HgGeO3 (R-3c); GGA-PBEsol; atomic volume: 10.8 Å3/atom
Ra2GeO4 (I4/mmm); r2SCAN+D3(BJ); atomic volume: 15.8 Å3/atom